Computed values

Compound & Symmetry & System & Method & Remark & Result \\
\hline
MnHf3Sc3TeSe & #174 & AFM, alternating (10-10) planes & DFT (r2SCAN) & - & DOS near E_F (about ±0.4 eV) 0.713 states/eV per atom; largest atomic spin magnetic moment 1.699 Bohr magnetons \\
Hf2RuAl3 & P63/mmc & +3.6% uniaxial strain along [11-20] & DFT (r2SCAN) & - & DOS near E_F (about ±0.4 eV) 0.687 states/eV per atom; strain energy 13.21 meV/atom; axial stress under uniaxial loading (tensile positive) 7.028 GPa \\
PtTeO & P4/nmm & on the lattice of NiTeO & hybrid DFT (HSE06) & - & DOS near E_F (about ±0.4 eV) 0.290 states/eV per atom \\
Fe2Pt3Pd7 & C2/m & +3.6% shear strain between [010] and [100] & DFT (PBEsol) & - & DOS near E_F (about ±0.4 eV) 1.040 states/eV per atom; spin polarization around the Fermi energy -22.50 %; largest atomic spin magnetic moment 3.305 Bohr magnetons; strain energy 5.452 meV/atom; shearing stress 3.387 GPa \\
Bi10NbTiLa6 & #162 & - & DFT (r2SCAN) & - & DOS near E_F (about ±0.4 eV) 0.503 states/eV per atom \\
CoPtAgAl3 & I4/mmm & on the lattice of CoNiAgAl3 & DFT (r2SCAN) & - & DOS near E_F (about ±0.4 eV) 0.215 states/eV per atom; spin polarization around the Fermi energy 10.90 %; largest atomic spin magnetic moment 1.196 Bohr magnetons \\
Ag3Ge & #221 & - & DFT (r2SCAN) & - & DOS near E_F (about ±0.4 eV) 0.303 states/eV per atom \\
NiPtZr2Si4 & #36 & +2.25% equibiaxial strain in (001) & DFT (r2SCAN) & - & DOS near E_F (about ±0.4 eV) 0.474 states/eV per atom; strain energy 10.82 meV/atom; average in-plane stress (tensile positive) 4.775 GPa \\
GaIn2Sb3 & #12 & C2/m-ordered & rev-vdW-DF2 & - & DOS near E_F (about ±0.4 eV) 0.581 states/eV per atom \\
Ta4W3Ru & C2/m & - & DFT (PBEsol) & - & DOS near E_F (about ±0.4 eV) 0.492 states/eV per atom; ΔE relative to the Pmmm configuration -0.122 meV/atom \\
Pd4Co & #139 & 120° spiral magnetic order & DFT (PBEsol) & - & DOS near E_F (about ±0.4 eV) 1.636 states/eV per atom; largest atomic spin magnetic moment 1.900 Bohr magnetons; E − E(parallel-spin start) 235.8 meV per Co atom \\
NbTiCr2N4 & #10 & ++− spin pattern & WC & - & DOS near E_F (about ±0.4 eV) 0.476 states/eV per atom; spin polarization around the Fermi energy -5.34 %; largest atomic spin magnetic moment 1.936 Bohr magnetons; energy relative to the ferromagnetically initialized state 34.09 meV per Cr atom \\
ordered Mg0.5Zn0.5Pd & #123 & 67% unlike-species pairs, P4/mmm ordering & hybrid DFT (HSE06) & doubtful: the k-mesh, or the interpolation on it, may be too coarse & DOS near E_F (about ±0.4 eV) 0.220 states/eV per atom \\
iron mononitride & #139 & - & DFT (r2SCAN) & - & DOS near E_F (about ±0.4 eV) 0.779 states/eV per atom; largest atomic spin magnetic moment 3.261 Bohr magnetons \\
Ir4CuNi3 & Pmm2 & - & DFT (PBEsol) & - & DOS near E_F (about ±0.4 eV) 1.267 states/eV per atom; ΔE relative to the Fmm2 configuration 0.001 meV/atom \\
GaCo3Mn5Nb3 & #156 & - & DFT (PBEsol) & - & DOS near E_F (about ±0.4 eV) 1.198 states/eV per atom; VRH shear modulus G 95.56 GPa; Hill-averaged Young's modulus 255.0 GPa; elastic modulus C11 401.5 GPa; elastic modulus C12 186.5 GPa; elastic modulus C13 184.1 GPa \\